According to r2SCAN-D4/SMD//B3LYP-D4, aqueous-phase OH⁻ attack cleaving the Si–O linkage of a Si(OH)3-OAs(OH)2 cluster representing arsenic-doped oxide (3 additional explicit H₂O, etchant at 1 mol L⁻¹, associative reaction path) (remark: this method missed its lab check; the change with temperature is unreliable) has a lg(k/s⁻¹) per bond from Eyring theory at 80 °C and c(etchant) = 1 mol/L of 6.4.

According to ωB97M-V/C-PCM//B3LYP-D4, the scission by HF(aq) with H3PO4(aq) of the Si–N bond in the Si(NHSiH3)2(OH)-NHSiH3 cluster model of SiN_x (3 extra explicit H2O, [preassociated etchant] = 1 M, associative mechanism) (remark: this method missed its lab check; the change with temperature is unreliable; another path, with a much lower barrier, may be taken instead; ωB97M-V's Si-N barriers are far below those from measured etch rates) has a log10 of the reaction rate per bond in 1/s from the Eyring equation at 80 °C with the preassociated etchant complex at 1 M of 1.4 and a log10 of the reaction rate per bond in 1/s from the Eyring equation at 160 °C with the preassociated etchant complex at 1 M of 2.8.